Computed values

| formula | space group | case | functional | (0/+1) thermodynamic transition level above the valence band edge [eV] | (0/+1) thermodynamic transition level below the conduction band edge [eV] |
|---|---|---|---|---|---|
| triclinic BaP10Si7 | P1, triclinic | S_P, Wyckoff site 1a, x = 0.54, y = 0.17, z = 0.91 | HSE | 1.35 | 0.03 |